cesium hexafluorobromate (R-3m) by DFT-HSE06 → computed band gap 5.26 eV
SnS (P63mc), at 1.5 GPa by PET-MAD-S 1.6 (machine-learned potential) → relative enthalpy (rocksalt structure taken as zero) 176.4 meV atom⁻¹